Calculated properties

According to r²SCAN ΔSCF on r²SCAN+rVV10 geometries, a Cl atom (in Cl4Ta; bonded to Ta; one of 2 alike) of the adsorbed product of the step TaCl5 → TaCl4* + Cl* on clean (111) surface of aluminum (coverage = 0.91/nm2) (remark: its lab check passed, but had no case like this; the product may have lower forms) has a BE(Cl 2p3/2) relative to the Fermi edge with single-line experimental calibration of 198.43 eV.
According to harmonic transition-state theory on r²SCAN+rVV10//rev-vdW-DF2, the bond scission of adsorbed (CH3)2NNH2 that gives CH3N(CH2)NH2* and H* on cobalt (0001) (remark: the same calculation in rev-vdW-DF2 missed its lab check on barriers) has a log10 of the forward rate coefficient in s⁻¹ at 200 °C of 4.7, a log10 of the forward rate coefficient in s⁻¹ at 300 °C of 6.1, a log10 of the forward rate coefficient in s⁻¹ at 400 °C of 7.1, a log10 of the backward rate constant in site⁻¹ s⁻¹ at 300 °C and unit coverages of 4.1 and a log₁₀ of the surface reaction probability per collision from the gas phase at 300 °C of 0.0.
According to r²SCAN+rVV10, a slab model of the orthorhombic Pca21 Hf$_{0.5}$Zr$_{0.5}$O$_{2}$ (001) surface (free-standing, 4 cation layers) (polar c axis, layer-by-layer Hf/Zr ordering, 2 adsorbed H$_{2}$O per face per 26 Å² surface unit cell) (remark: this method missed its lab check; includes the effect of the field from its faces' net charge; it may have no barrier to the lower form; rough, as the bare film leaves this phase; only metastable) has an adsorption energy per H$_{2}$O relative to the bare film (negative if favorable) of -1.451 eV.
At the DD-r²SCAN level, a vacancy on the F sublattice in α-calcium difluoride (spin-polarized, total moment 1 μB at charge state 0 and 0 μB at charge state -1) (remark: such values missed their lab check) shows a reorganization energy in charge state 0, from the optimized geometry of charge state -1 of 1.34 eV, a S$_{HR}$ in charge state 0, from the geometry of charge state -1 of 30, an effective phonon energy at charge 0, 0/-1 configuration coordinate of 38 meV, a reorganization energy in charge state -1, from the optimized geometry of charge state 0 of 1.29 eV, a S$_{HR}$ in charge state -1, from the geometry of charge state 0 of 29 and an effective phonon energy at charge -1, 0/-1 configuration coordinate of 38 meV.
At the G0W0@ωB97X-D3(BJ)//ωB97X-D3(BJ) level, gaseous Pt(CO)2(PH3) (name: dicarbonyl(phosphine)platinum) (remark: not checked against measurements) shows a binding energy of occupied level 1, counted from the highest, with levels of like energy grouped of 8.3 eV, a binding energy of occupied level 2, counted from the highest, with levels of like energy grouped of 8.9 eV, a binding energy of occupied level 3, counted from the highest, with levels of like energy grouped of 9.1 eV, a binding energy of occupied level 4, counted from the highest, with levels of like energy grouped of 9.6 eV, a binding energy of occupied level 5, counted from the highest, with levels of like energy grouped of 10.0 eV and a binding energy of occupied level 6, counted from the highest, with levels of like energy grouped of 13.1 eV.
According to r²SCAN, an Os-on-Mg substitution in rock-salt magnesium monoxide (in the q = 0 charge state) has an O Bader charge averaged over 6 atoms located 2.2 Å from the center of the defect of -1.54 e and a Mg Bader charge averaged over 9 atoms located 3.0 Å from the center of the defect of 1.67 e.
At the level of a mean-field microkinetic model on optB88-vdW//rev-vdW-DF2 (worse than guessing on published processes), thermal ALD of WSi2 on Si-terminated tetragonal WSi2(112) from WCl6, then SiHCl3, then H2 (doses: 10 Pa for 2 s then 100 Pa for 10 s then 100 Pa for 10 s, with 5 s purges) (remark: this model missed its lab check; some by-products' volatility is assumed; saturation is unsure, as dense layers rebuild the surface; no growth of WSi2; that may be false, as this functional puts deposition too far uphill) shows a net number of Si atoms deposited per unit area per cycle at 300 °C of -0.0089 atoms/nm².
According to BEEF-vdW on rev-vdW-DF2 geometries, an ordered monolayer of the phosphonic acid C6H2F5O3P (R-PO(OH)2 → RPO3H* + H*, R = pentafluorophenyl, H* on a surface anion) on clean AlN(10$\bar{1}$0) surface (remark: this kind of calculation missed its lab check; at one density or more, protons moved, so the layer isn't quite the equation's product; at one density or more, the molecules pull a cation off the surface, and may etch it) has a grafting density giving the lowest per-molecule energy (of 2.59, 3.24 and 4.32) of 3.24 molecules/nm².
According to harmonic transition-state theory on r²SCAN+rVV10//rev-vdW-DF2, the reaction Al(CH3)* → Al* + CH3* on Al/Rh-terminated RhAl(110) precovered with 5.9 P per nm² (in-plane cell area 1.01 nm²) (remark: the same calculation in rev-vdW-DF2 missed its lab check on clean surfaces' barriers; the surface itself rearranges; the barrier may be too low, as DFT didn't follow the whole path) has a log10 of the forward rate coefficient in s⁻¹ at 200 °C of -5.3, a log10 of the forward rate coefficient in s⁻¹ at 300 °C of -2.2, a log10 of the forward rate coefficient in s⁻¹ at 400 °C of 0.0 and a log10 of the backward rate constant in site⁻¹ s⁻¹ at 300 °C and unit coverages of -0.2.
According to HSE06 ΔSCF on r²SCAN+rVV10 geometries, an O atom (bonded to Mo, and to Si of the surface; O-Mo 1.83 Å, O-surface Si 1.74 Å) of intact adsorbed MoO2Cl2 on Si(100)-p(2×2) (clean, buckled dimers) (coverage = 0.85/nm2) (remark: its lab check passed, but had no case like this; at best metastable, as a reacted form is lower; less sure, as electrons probably drifted into a level that the hole pulls down) has an O 1s BE (vs. E$_{vac}$ of the adsorbate-free surface, one-point calibration to experiment) of 536.09 eV.
At the r²SCAN+rVV10 level, a surface Hf atom (bonded to 4 F and 4 O; 2.2 Å below the adsorbate-free surface's top heavy atom; one of 2 alike) beside reacted SF4 (split into F3S (with no bond to the surface) and F (on Hf)) on fluorinated monoclinic HfO$_{2}$($\bar{1}$11) with a surface F density of 18.3 × 10¹⁴ cm⁻² (coverage = 0.76/nm2) (remark: the surface is metastable, as it has a lower form; other products may be lower) shows a length of the shortest hafnium–fluorine bond of 1.91 Å, a max. Hf-F bond distance of 2.25 Å, a length of the shortest hafnium–oxygen bond of 2.08 Å and a max. Hf-O bond distance of 2.30 Å.
At the PBEsol level, diffusion of the Sn$_{Zr}$-V$_{Zr}$ complex in rock-salt zirconium(III) nitride (Fm$\bar{3}$m) (path: the lowest for long-range travel) (remark: a rival form or path lies close; not checked against measurements) shows a diffusion barrier at -1.5% volume change under isotropic (hydrostatic) strain of 4.339 eV, a diffusion barrier at +1.5% volume change under isotropic (hydrostatic) strain of 3.826 eV, a lowest migration barrier over all orientations under -2% biaxial strain in the (001) plane of 4.494 eV, a lowest migration barrier over all orientations under +2% biaxial strain in the (001) plane of 3.434 eV, a lowest migration barrier over all orientations with uniaxial stress along [100] giving -1% strain of 4.144 eV and a lowest migration barrier over all orientations with uniaxial stress along [100] giving +1% strain of 3.940 eV.
At the RPBE//rev-vdW-DF2 level, the reaction CH3CCH2* → CH2CCH2* + H* on Mo/Si-terminated tetragonal MoSi2(110) shows a forward activation barrier from the adsorbed reactant of 0.29 eV.
According to HSE06 on r²SCAN geometries, an In atom (bonded to 5 O at 2.08 to 2.24 Å) in a-InGaZnO (In:Ga:Zn = 3:2:1) (non-defective cell, melt-quench realization 6) (remark: such values missed their lab check, which had only other elements; a learned potential made the glass) has a ¹¹⁵In quadrupolar coupling constant C_Q of -115 MHz.
According to TASK on r²SCAN geometries, anatase TiO$_{2}$ (I41/amd) containing 9.1×10²⁰ cm⁻³ substitutional Sb on Ti sites (3.12% site fraction) (periodically repeated neutral dopants, lattice constants fixed at the undoped r2SCAN values, no SOC) (remark: the same calculation in HSE06 missed its lab check) has an optical effective mass m*$_{opt}$ from rigidly filling the undoped host's conduction band with as many electrons of 0.911 m0 and an unscreened plasma energy of the undoped host in the rigid-band approximation at the same electron concentration of 1.18 eV.
At the RPBE//rev-vdW-DF2 level, C$_{6}$H$_{6}$-precovered Mo(110) (1.7 C$_{6}$H$_{6}$ per nm²) with adsorbed HCOOH (in-plane cell area 1.75 nm²) (remark: the same calculation in rev-vdW-DF2 missed its lab check on clean surfaces; the clean surface's cell may differ in width) shows an adsorption energy penalty vs. the clean surface (positive = weaker binding) of 0.12 eV.
According to B3LYP-D4/C-PCM, the reaction in water of the OH⁻ anion with the silicon nitride model compound Si(NH$_{2}$)$_{3}$-NH$_{2}$ to break the Si–N bond (microsolvated by 6 extra waters, 1 mol/L etchant, associative route) (remark: this method missed its lab check; ωB97M-V's Si-N barriers are far below those from measured etch rates) has a Gibbs energy change at 25 °C on going from the structure at the foot of the ωB97M-V barrier to the one at its top of 55.0 kJ/mol.
At the RPBE level, cubic niobium(III) nitride (NbN) (Fm$\bar{3}$m) (under [111] uniaxial compressive stress) (remark: in r2SCAN the structure is unstable, or nearly so, even before it's strained) shows a compressive Cauchy stress at a compressive strain of 12% of 30.5 GPa, a compressive Cauchy stress at a compressive strain of 14% of 33.2 GPa, a compressive Cauchy stress at a compressive strain of 16% of 35.0 GPa, a compressive Cauchy stress at a compressive strain of 18% of 35.7 GPa, a compressive Cauchy stress at a compressive strain of 19% of 35.3 GPa and a compressive Cauchy stress at a compressive strain of 20% of 34.3 GPa.
At the rev-vdW-DF2 level, the reaction TiCpCl3* → TiCl3* + (Cp)* on Al-terminated Al3Ti(110) precovered with 2.9 CH3CH(CH2)CH3 per nm² (in-plane cell area 1.4 nm²) (remark: this method missed its lab check on clean surfaces' barriers; the barrier may be too high, as the path starts above the reactants' lowest state; the layer rearranges into a higher form than its reference, and a lower one may exist; the search may have missed a lower arrangement of the layer; the clean surface's value is doubtful) shows an E$_{TS}$(covered) − E$_{TS}$(clean), both relative to the gas phase of 1.18 eV.
At the G0W0@ωB97X-D3(BJ)//ωB97X-D3(BJ) level, gaseous OMCTS (name: octamethylcyclotetrasiloxane) shows a binding energy of occupied level 13, counted from the highest, with levels of like energy grouped of 14.5 eV, a binding energy of occupied level 14, counted from the highest, with levels of like energy grouped of 14.9 eV, a binding energy of occupied level 15, counted from the highest, with levels of like energy grouped of 14.9 eV, a binding energy of occupied level 16, counted from the highest, with levels of like energy grouped of 16.1 eV, a binding energy of occupied level 17, counted from the highest, with levels of like energy grouped of 17.6 eV and a binding energy of occupied level 18, counted from the highest, with levels of like energy grouped of 18.5 eV.
At the binary-encounter-Bethe (BEB) theory on G0W0 levels//ωB97X-D3(BJ) level, gaseous Y(NH2)(NEtMe)2 (name: amidobis(ethylmethylamido)yttrium) (remark: not checked against measurements) shows a Maxwellian EII rate coefficient at kT_e = 2 eV of 1.6e-15 m³/s, a Maxwellian EII rate coefficient at kT_e = 3 eV of 9.8e-15 m³/s, a Maxwellian EII rate coefficient at kT_e = 5 eV of 5.2e-14 m³/s and a Maxwellian EII rate coefficient at kT_e = 10 eV of 2.4e-13 m³/s.
According to PBEsol ΔSCF on r²SCAN geometries, a P-on-Si substitution next to a P-on-Si substitution in zircon-type hafnium(IV) silicate (charge 0, atom: P with 3 O at 1.57 to 1.59 Å and 1 Si at 2.31 Å, part of the defect) (remark: such values missed their lab check, which had only other elements) has a P 2p BE shift referenced to the phosphorus-on-silicon defect with charge +1 of -2.31 eV.
According to DD-PBE0, substitutional Cl at the O site in amorphous InGaZnO$_{4}$ (original O-site coordination: Ga, Zn and In at 1.86, 1.97 and 2.21 Å, respectively) (remark: a learned potential made the glass; not checked against measurements; one site in one model; includes a lasting rearrangement of the glass) has a Fermi level, counted upwards from the conduction band minimum, at which the ion takes two electrons and parts into a neutral O vacancy and a distant ion (charge +1) of 0.05 eV.
According to ωB97X-D3(BJ), the gas-phase transition state for the protolysis MoOF$_{4}$ + (CH$_{3}$)$_{3}$CNH$_{2}$ → MoO((CH$_{3}$)$_{3}$CNH)F$_{3}$ + HF (singlet-state reaction) has a r(Mo–F) for the bond being broken of 2.40 Å, a Mo–F Mayer BO (bond being broken) of 0.33, a r(H–N) for the bond being broken of 1.44 Å, a H–N Mayer BO (bond being broken) of 0.26, a distance between the Mo and N atoms of the bond being made of 2.06 Å and a Mayer bond order between the bond-forming Mo and N atoms of 0.83.